Simulation summary

When gaseous Sb(OMe)3 (name: trimethoxoantimony) is calculated with binary-encounter-Bethe (BEB) theory on G0W0 levels//ωB97X-D3(BJ) (remark: not checked against measurements), the ⟨σ$_{ion}$ v⟩ for Maxwellian electrons at kT_e = 2 eV is 3.7e-16 m³/s, the ⟨σ$_{ion}$ v⟩ for Maxwellian electrons at kT_e = 3 eV is 3.2e-15 m³/s, the ⟨σ$_{ion}$ v⟩ for Maxwellian electrons at kT_e = 5 eV is 2.2e-14 m³/s and the ⟨σ$_{ion}$ v⟩ for Maxwellian electrons at kT_e = 10 eV is 1.2e-13 m³/s.

We ran harmonic transition-state theory on optB88-vdW//rev-vdW-DF2 on the reaction Ru(Me-amd)2(CO)2* → Ru(Me-amd)2(CO)* + CO* on Ru(0001) precovered with 4.4 C2H5 per nm² (1.59 nm² cell, Me-amd: N,N'-dimethylacetamidinate) (remark: the same calculation in rev-vdW-DF2 missed its lab check on clean surfaces' barriers; the layer rearranges into a higher form than its reference, and a lower one may exist; the barrier may be too high, as the path starts above the reactants' lowest state; the search may have missed a lower arrangement of the layer; may be too fast, as any rise to the separated fragments isn't counted) and found that its log10 k$_f$(200 °C) in s⁻¹ is 7.3, its log10 k$_f$(300 °C) in s⁻¹ is 8.3 and its log10 k$_f$(400 °C) in s⁻¹ is 9.0.